Ti3Mo2Ga3H in P63/mcm by DFT (r2SCAN) (remark: the magnetic order is undecided) => largest atomic moment 0.12 μB, magnetisation 0.05 T, size of the spin polarisation at Fermi level 14 %, lead of parallel spins over the best other order 2 meV per magnetic atom
SrAlGeH in P3m1 by r2SCAN+rVV10 => density 4.08 g/cm³, energy above competing phases -63 meV/atom, cohesive energy 3.65 eV/atom
Tl2BiF5 in Amm2, gap: HSE06, wavelength: 589, thickness: 500 by an independent-particle absorption spectrum (r2SCAN+rVV10, shifted to HSE06's gap) => Abbe number 21.4
zirconium dichloride (ZrCl2) in P63/mmc by hybrid DFT (HSE06) => theoretical band gap 1.37 eV